DFT results

Task: estimate the HSE06 result for calcium incorporated on the titanium sublattice (CaTi) in karrooite (magnesium dititanate) (1-in-12 replacement) (remark: doubtful: it includes the strain energy of another functional's geometry).
Answer: substitutional energy 7.54 eV

Task: estimate the r2SCAN result for Ge substituting for Sb in PtSbSe in P3m1 (1 in 9).
Answer: substitutional energy 0.54 eV

Q: What does PBEsol give for Zn substituting for Ga (next to 3 P and 1 Sb) in Ga2Al2P3Sb in Pm (1 in 8)?
A: The substitutional energy is 0.50 eV.

Task: estimate the PBEsol+D3(BJ) result for silicon incorporated on the indium sublattice (SiIn) in Mg₂AgInTe₄ in I4̄2m, no. 121 (1-in-4 replacement) (remark: doubtful: it includes the strain energy of another functional's geometry).
Answer: substitutional energy 1.60 eV

Q: What does WC give for arsenic incorporated on the silicon sublattice (As_Si) (site 2 of 3) in V₃CoNi₂Si₃ in P3m1, no. 156 (1-in-12 replacement) (remark: doubtful: it includes the strain energy of another functional's geometry)?
A: The substitutional energy is 0.54 eV.

Q: What does r2SCAN give for rhenium incorporated on the molybdenum sublattice (ReMo) in Ta₇Mo in P4/mmm, no. 123 (1-in-4 replacement)?
A: The substitutional energy is -0.71 eV.

Q: What does rev-vdW-DF2 give for antimony incorporated on the sulfur sublattice (SbS) (site 4 of 7) in NbW₃S₇Se in Cm, no. 8 (1-in-14 replacement) (remark: doubtful: it includes the strain energy of another functional's geometry)?
A: The substitutional energy is 2.72 eV.

Task: estimate the r2SCAN result for gold incorporated on the zinc sublattice (AuZn) (site 4 of 5) in MgZn₅S₃Se₃ in Cm, no. 8 (1-in-15 replacement).
Answer: substitutional energy 2.75 eV

Task: estimate the HSE06 result for P substituting for N in TiWN in I41md (1 in 10).
Answer: substitutional energy 3.41 eV

Q: What does r2SCAN+rVV10 give for Ir substituting for Fe (site 1 of 2) in 6H-BaFeO3 in P63/mmc (1 in 6) (remark: doubtful: it includes the strain energy of another functional's geometry)?
A: The substitutional energy is 2.38 eV.

Q: What does HSE06 give for tungsten incorporated on the tantalum sublattice (WTa) in TaNbMo₂ in P4/mmm, no. 123 (1-in-8 replacement)?
A: The substitutional energy is 0.18 eV.

Task: estimate the HSE06 result for silver incorporated on the zinc sublattice (AgZn) (4-fold site) in La₂ScZn₃Ga₄ in C222, no. 21 (1-in-9 replacement).
Answer: substitutional energy 0.25 eV

Q: What does r2SCAN+rVV10 give for I substituting for Te (4-fold site) in TaTe2Br2 in C2/m (1 in 16)?
A: The substitutional energy is -0.22 eV.

Task: estimate the rMS-RPBEl result for gold incorporated on the rhodium sublattice (AuRh) in RhCoCuAl₃ in C2, no. 5 (1-in-4 replacement) (remark: doubtful: it includes the strain energy of another functional's geometry).
Answer: substitutional energy 1.59 eV

Q: What does LDA give for Ti substituting for Pd in PdSe2 in Pa-3 (1 in 8) (remark: doubtful: it includes the strain energy of another functional's geometry)?
A: The substitutional energy is -1.79 eV.

Q: What does r2SCAN+rVV10 give for aluminum incorporated on the zinc sublattice (AlZn) (site 1 of 3) in MgZnSSe in Cm, no. 8 (1-in-9 replacement) (remark: doubtful)?
A: The substitutional energy is 1.19 eV.